Calculated properties

We ran DFT-r2SCAN on LaAgSb (P63/mmc) and found that its density of states within about 0.2 eV of the Fermi level is 0.807 states/eV per atom, its Drude plasma energy (mean over directions) is 3.030 eV, its Drude plasma energy (in the basal plane) is 2.918 eV, its Drude plasma energy (along c) is 3.243 eV, its resistivity times mean free path, ρλ (mean over directions) is 18.12 10⁻¹⁶ Ω m² and its resistivity times mean free path, ρλ (in the basal plane) is 21.18 10⁻¹⁶ Ω m².

When Ta3Nb5 (P4/mmm) is calculated with LDA (VWN), the density of states within about 0.2 eV of the Fermi level is 1.535 states/eV per atom.

When WHfB2 (Amm2) is calculated with DFT-PBEsol, the density of states within about 0.2 eV of the Fermi level is 0.171 states/eV per atom, the mean Fermi velocity is 5.126 10⁵ m/s, the shear modulus (Hill average) is 207.6 GPa, the Young's modulus (Hill average) is 497.9 GPa, the Drude plasma energy (mean over directions) is 3.415 eV and the resistivity times mean free path, ρλ (mean over directions) is 24.67 10⁻¹⁶ Ω m².

When Hf2B (R3m) is calculated with DFT-r2SCAN, the density of states within about 0.2 eV of the Fermi level is 0.531 states/eV per atom.

When HfNaS2 (R-3m) is calculated with DFT-PBEsol, the density of states within about 0.2 eV of the Fermi level is 0.331 states/eV per atom, the mean Fermi velocity is 6.099 10⁵ m/s, the shear modulus (Hill average) is 41.15 GPa, the Young's modulus (Hill average) is 102.3 GPa, the elastic constant C11 is 141.6 GPa and the elastic constant C12 is 37.18 GPa.

When In3Ga2N4As (R3m) is calculated with DFT-HSE06, the density of states within about 0.2 eV of the Fermi level is 0.053 states/eV per atom.

We ran r2SCAN+SOC on BiCu3S4 (I-42m) (fixed Cu3SbS4 cell) and found that its density of states within about 0.2 eV of the Fermi level is 0.541 states/eV per atom.

We ran rMS-RPBEl on TiRuNiAl (F-43m) (remark: doubtful: the average over energy may be far from the value at the Fermi level itself, and can even change the other way) and found that its density of states within about 0.2 eV of the Fermi level is 0.730 states/eV per atom.

When CuAuSn (I4/mmm) (+1.5% biaxial strain in the (001) plane, other dimensions held) is calculated with r2SCAN+SOC, the density of states within about 0.2 eV of the Fermi level is 0.295 states/eV per atom, the energy relative to the unstrained cell is 5.238 meV/atom and the mean in-plane stress, positive in tension is 2.897 GPa.

We ran WC on TlGaAg2O4 (P-3m1) and found that its density of states within about 0.2 eV of the Fermi level is 0.219 states/eV per atom.

We ran BLYP on ZnBa (P4/mmm) (fixed BaMg cell) and found that its density of states within about 0.2 eV of the Fermi level is 0.698 states/eV per atom, its mean Fermi velocity is 5.905 10⁵ m/s, its Drude plasma energy (mean over directions) is 4.000 eV, its Drude plasma energy (in the basal plane) is 4.011 eV, its Drude plasma energy (along c) is 3.978 eV and its resistivity times mean free path, ρλ (mean over directions) is 20.13 10⁻¹⁶ Ω m².

We ran vdW-DF3-opt1 on SnGaNi (F-43m) and found that its density of states within about 0.2 eV of the Fermi level is 0.370 states/eV per atom and its mean Fermi velocity is 8.904 10⁵ m/s.

When ZnNiTe (F-43m) is calculated with r2SCAN+rVV10, the density of states within about 0.2 eV of the Fermi level is 0.258 states/eV per atom and the mean Fermi velocity is 5.106 10⁵ m/s.

When MAX-phase GaMo2C ((0001) biaxial strain, ε = +1%) is calculated with DFT-HSE06, the density of states within about 0.2 eV of the Fermi level is 0.445 states/eV per atom, the energy relative to the unstrained cell is 1.604 meV/atom and the mean in-plane stress, positive in tension is 1.834 GPa.

We ran DFT-r2SCAN on InPt2Mg (I4/mmm) ((001) plane strained biaxially by +3%, remaining dimensions unchanged) and found that its density of states within about 0.2 eV of the Fermi level is 0.381 states/eV per atom, its mean Fermi velocity is 7.449 10⁵ m/s, its energy relative to the unstrained cell is 28.58 meV/atom and its mean in-plane stress, positive in tension is 8.352 GPa.

We ran optB86b-vdW on AuNi2Zn (I-4m2) and found that its density of states within about 0.2 eV of the Fermi level is 1.051 states/eV per atom and its mean Fermi velocity is 2.423 10⁵ m/s.

We ran DFT-PBEsol on GaCuPdIr (F-43m) (under 5 GPa) and found that its density of states within about 0.2 eV of the Fermi level is 0.346 states/eV per atom and its mean Fermi velocity is 5.708 10⁵ m/s.

When CdRhNiPb (F-43m) is calculated with LAK, the density of states within about 0.2 eV of the Fermi level is 0.929 states/eV per atom and the mean Fermi velocity is 3.560 10⁵ m/s.

When AlCo2Si2 (P-3m1) ((10-10) biaxial strain, ε = +0.75%) is calculated with r2SCAN+rVV10, the density of states within about 0.2 eV of the Fermi level is 0.285 states/eV per atom.

We ran WC on TiRu5Si4 (P4/mmm) and found that its density of states within about 0.2 eV of the Fermi level is 0.237 states/eV per atom.

We ran HSEsol on Ta5Cr (C2/m) (-1% uniaxial strain along [001]) and found that its density of states within about 0.2 eV of the Fermi level is 0.865 states/eV per atom, its energy relative to the unstrained cell is 1.096 meV/atom and its uniaxial stress, positive in tension is -1.867 GPa.

We ran mBEEF on ZrSi2 (P6222) and found that its density of states within about 0.2 eV of the Fermi level is 0.410 states/eV per atom and its energy relative to the Cmcm structure is 158.1 meV/atom.

When W3NiB4 (Cm) (shear strain of +1.8% between the [100] and [010] directions) is calculated with r2SCAN+rVV10, the density of states within about 0.2 eV of the Fermi level is 0.342 states/eV per atom, the energy relative to the unstrained cell is 1.978 meV/atom and the shear stress is 3.549 GPa.

When AlB4P4Sb (Imm2) is calculated with DFT-PBEsol, the density of states within about 0.2 eV of the Fermi level is 0.059 states/eV per atom, the shear modulus (Hill average) is 94.83 GPa, the Young's modulus (Hill average) is 228.9 GPa, the Poisson's ratio (Hill average) is 0.207, the Vickers hardness (empirical estimate) is 14.32 GPa and the longitudinal speed of sound in a polycrystal is 8.375 km/s.

We ran LDA (VWN) on InPt2Zn (Pmm2) and found that its density of states within about 0.2 eV of the Fermi level is 0.273 states/eV per atom and its mean Fermi velocity is 10.47 10⁵ m/s.

When AlWNb2 (Fm-3m) is calculated with DFT-PBEsol, the density of states within about 0.2 eV of the Fermi level is 1.082 states/eV per atom, the mean Fermi velocity is 2.827 10⁵ m/s, the Drude plasma energy (mean over directions) is 4.592 eV and the resistivity times mean free path, ρλ (mean over directions) is 8.251 10⁻¹⁶ Ω m².

We ran DFT-PBEsol on PdAuCaGe2 (I-4m2) and found that its density of states within about 0.2 eV of the Fermi level is 0.442 states/eV per atom, its shear modulus (Hill average) is 25.83 GPa, its Young's modulus (Hill average) is 70.92 GPa, its elastic constant C11 is 140.6 GPa, its elastic constant C12 is 48.74 GPa and its elastic constant C13 is 79.81 GPa.

When TaTiGeSi3 (C2) is calculated with DFT (LDA), the density of states within about 0.2 eV of the Fermi level is 0.253 states/eV per atom.

When HfZr3N (Pm-3m) is calculated with TM, the density of states within about 0.2 eV of the Fermi level is 0.854 states/eV per atom.

We ran DFT-PBEsol on SnRuLa (P4/nmm) and found that its density of states within about 0.2 eV of the Fermi level is 0.974 states/eV per atom, its shear modulus (Hill average) is 27.34 GPa, its Young's modulus (Hill average) is 73.05 GPa, its elastic constant C11 is 137.1 GPa, its elastic constant C12 is 69.02 GPa and its elastic constant C13 is 39.09 GPa.

We ran HISS on Nb2Ta3 (R-3m) and found that its density of states within about 0.2 eV of the Fermi level is 0.951 states/eV per atom.

We ran BLYP on W5Ta3 (Cmmm) and found that its density of states within about 0.2 eV of the Fermi level is 0.462 states/eV per atom.